First-principles data

Within r2SCAN ΔSCF on r2SCAN+rVV10 geometries, a C atom (in C5H13AlO; bonded to 3 H and C; one of 2 alike) of reacted AlMe2(OiPr) (inserted into a surface Si-O bond) on dried non-crystalline SiO₂ with strained, surface-exposed Si and free OH at an areal density of 1.4 nm⁻² (coverage 0.69 per nm²) (remark: not checked against measurements; one small patch, and a learned potential made the glass; the surface is metastable, as it has a lower form; other products may be lower) is found to have a core-level C 1s binding-energy shift (relative to C bonded to 3 H and C in gaseous AlMe2(OiPr)) of 0.89 eV, an initial-state part of the C 1s shift (relative to C bonded to 3 H and C in gaseous AlMe2(OiPr)) of 1.56 eV and a final-state (screening) part of the C 1s shift (relative to C bonded to 3 H and C in gaseous AlMe2(OiPr)) of -0.67 eV.
Within RPBE ΔSCF on r2SCAN+rVV10 geometries, a C atom (in C2H6N; bonded to 3 H and N; C-N 1.46 Å) of the adsorbed product of the step Hf(NMe2)4 → Hf(NMe2)3* + NMe2* on O(2×2)/Ru(0001) surface with hcp-site O at 1/4 ML coverage (coverage 0.99 per nm²) (remark: not checked against measurements; the product may have lower forms) is found to have a core-level C 1s binding-energy shift (relative to C bonded to 3 H and N in gaseous Hf(NMe2)4, after adding the adsorbate-free surface's work function) of -0.60 eV.
Within r2SCAN ΔSCF on r2SCAN+rVV10 geometries, a C atom (bonded to H, 2 C and Ru; one of 4 alike) of intact adsorbed tricarbonyl(1,3-cyclohexadiene)ruthenium on bare Cu(111) (coverage 1.14 per nm²) (remark: not checked against measurements; at best metastable, as a reacted form is lower; a charge-transfer final state, so the main line may lie higher) is found to have a core-level C 1s binding-energy shift (relative to C bonded to H, 2 C and Ru in gaseous Ru(chd)(CO)3, 1.43, 1.51 and 2.22 Å from its heavy neighbours, after adding the adsorbate-free surface's work function) of -0.52 eV and a final-state (screening) part of the C 1s shift (relative to C bonded to H, 2 C and Ru in gaseous Ru(chd)(CO)3, 1.43, 1.51 and 2.22 Å from its heavy neighbours, after adding the adsorbate-free surface's work function) of -1.87 eV.
A C atom (in C4F5; bonded to F and C, and to N of the surface) of reacted hexafluorobutadiene (split into C4F5 (on N) and F (on Si)) on amorphous Si₃N₄ surface with 4.3 NH₂ and 4.3 NH groups per nm² (coverage 0.86 per nm²) was studied in r2SCAN ΔSCF on r2SCAN+rVV10 geometries (remark: not checked against measurements; one small patch, and a learned potential made the glass; the surface is metastable, as it has a lower form; other products may be lower), where its core-level C 1s binding-energy shift (relative to C bonded to 2 F and C in gaseous C4F6) equals -4.00 eV, its initial-state part of the C 1s shift (relative to C bonded to 2 F and C in gaseous C4F6) equals -2.71 eV and its final-state (screening) part of the C 1s shift (relative to C bonded to 2 F and C in gaseous C4F6) equals -1.29 eV.
A C atom (bonded to 2 O and C) of intact adsorbed acetic acid on (2×2)-O_fcc/Ir(111) at θ_O = 0.25 (coverage 0.98 per nm²) was studied in PBEsol ΔSCF on r2SCAN+rVV10 geometries (remark: not checked against measurements; at best metastable, as a reacted form is lower), where its core-level C 1s binding-energy shift (relative to C bonded to 2 O and C in gaseous AcOH, after adding the adsorbate-free surface's work function) equals -1.80 eV.
A C atom (bonded to 3 H and N; one of 6 alike) of intact adsorbed SiH(NMe2)3 on bare (110) face of RuAl (coverage 1.00 per nm²) was studied in RPBE ΔSCF on r2SCAN+rVV10 geometries (remark: not checked against measurements; at best metastable, as a reacted form is lower; the hole is probably overscreened in this small cell), where its core-level C 1s binding-energy shift (relative to C bonded to 3 H and N in gaseous SiH(NMe2)3, after adding the adsorbate-free surface's work function) equals -0.54 eV.
A C atom (in C2H3O2; bonded to 3 H and C) of reacted acetic acid (split into C2H3O2 (on Al) and H (on N)) on bare (101̄0) face of AlN (coverage 1.08 per nm²) was studied in HSE06 ΔSCF on r2SCAN+rVV10 geometries (remark: not checked against measurements; other products may be lower), where its core-level C 1s binding-energy shift (relative to C bonded to 3 H and C in gaseous AcOH) equals -0.67 eV.
A C atom (bonded to H and 2 C; one of 3 alike) of intact adsorbed pyridine on bare (110) face of GaAs (coverage 0.74 per nm²) was studied in HSE06 ΔSCF on r2SCAN+rVV10 geometries (remark: not checked against measurements; less sure, as electrons probably drifted into a level that the hole pulls down), where its core-level C 1s binding-energy shift (relative to C bonded to H and 2 C in gaseous pyridine, 1.39 and 1.39 Å from its heavy neighbours) equals -0.27 eV.